Computed values

LiPtSb [F-43m, No. 216] | r2SCAN+rVV10, from the optical spectrum | Drude plasma frequency 7.25 eV
HfWB2 [Amm2, No. 38], wavelength: 633, thickness: 10 | PBEsol, from the optical spectrum | Drude plasma frequency 3.47 eV
HfP2 [Pnma, No. 62] | r2SCAN, from the optical spectrum | Drude plasma frequency 2.10 eV
ZnSbBr4 [P-42c, No. 112] | r2SCAN+rVV10, from the optical spectrum | Drude plasma frequency 2.02 eV
Rb2Au3 [Immm] | r2SCAN, from the optical spectrum | Drude plasma frequency 4.03 eV
AgSrO2 [P4/mmm, No. 123] | r2SCAN+rVV10, from the optical spectrum | Drude plasma frequency 4.59 eV
AcAu2In [Fm-3m, No. 225] | r2SCAN, from the optical spectrum | Drude plasma frequency 6.01 eV
Lu2Pt [Pnma, No. 62] | r2SCAN+rVV10, from the optical spectrum | Drude plasma frequency 2.50 eV
L21 Cu2ZrAl | r2SCAN, from the optical spectrum | Drude plasma frequency 5.47 eV
PbAcTe [I4/mmm, No. 139] | r2SCAN, from the optical spectrum | Drude plasma frequency 4.51 eV
Y2MgZn2 [I4/mmm] | r2SCAN, from the optical spectrum | Drude plasma frequency 3.54 eV
Sc2ZrAlC2 [P63/mmc], wavelength: 633, thickness: 10 | PBEsol, from the optical spectrum | Drude plasma frequency 4.01 eV
Lu2RhIr [Fm-3m], wavelength: 633, thickness: 10 | r2SCAN, from the optical spectrum | Drude plasma frequency 4.17 eV
BaNiSb3 [Pm-3m] | r2SCAN+rVV10, from the optical spectrum | Drude plasma frequency 5.43 eV
BaCo2P2 [I4/mmm] | r2SCAN+rVV10, from the optical spectrum | Drude plasma frequency 4.31 eV
BaIr2P2 [I4/mmm, No. 139] | r2SCAN+rVV10, from the optical spectrum | Drude plasma frequency 4.34 eV